At the DFT (r2SCAN) level, Mg4RhPd2Ag [R-3m] (-1.5% biaxial strain in the (11-20) plane) shows a DOS near EF (about ±0.2 eV) of 0.395 states/eV per atom, a strain-induced change in total energy of 4.106 meV per atom and a ⟨σ∥⟩ (tension positive) of -2.805 GPa.